{"compound": "YPd5Si", "space_group": "P4/mmm", "system": "Ni incorporated on the Pd sublattice (Ni_Pd) (12-fold site), 1 in every 20 substituted", "method": "HSE", "N(E) within ~0.4 eV of EF [states/eV per atom]": 0.135}
{"compound": "Au5Ag4In3", "space_group": "Cm", "system": "neutral antisite Au on the Ag sublattice (Au_Ag) (next to 3 Ag, 6 Au and 3 In), vs. pure elements, 36 atoms/cell", "method": "HSE", "remark": "doubtful: it includes the strain energy of another functional's geometry", "ΔEf [eV]": 0.0}
{"compound": "NiAgRuCu2Al5", "space_group": "Cm", "method": "GGA-PBEsol", "N(E) within ~0.4 eV of EF [states/eV per atom]": 0.354}
{"compound": "2H-ScCuO2", "system": "vanadium incorporated on the Cu sublattice, x_V = 12.5%", "method": "r²SCAN", "total magnetic moment per cell [Bohr magnetons]": 2.1, "highest spin magnetic moment among all atomic sites [Bohr magnetons]": 1.547}